At the DFT (r2SCAN) level, Sr₂MgPt₃Ge₄ [P4̄m2] shows a PDOS(EF) of strontium 4d orbitals per eV per atom of Sr of 0.38, a PDOS(EF) of platinum 5d orbitals per eV per atom of Pt of 0.33, a PDOS(EF) of germanium 4s orbitals per eV per atom of Ge of 0.055 and a PDOS(EF) of germanium 4p orbitals per eV per atom of Ge of 0.51. At the DFT (r2SCAN) level, Mg₆CdIn [P6̄m2] shows a PDOS(EF) of cadmium 4d orbitals per eV per atom of Cd of 0.007, a PDOS(EF) of indium 5s orbitals per eV per atom of In of 0.092 and a PDOS(EF) of indium 5p orbitals per eV per atom of In of 0.46.